ScZrSiGeAs2 [Pmm2] was studied in LDA (remark: doubtful: it includes the strain energy of another functional's geometry), where its energy of mixing from ScZrGe2As2 and ScZrSi2As2 in the P4mm structure equals 4.527 meV/atom.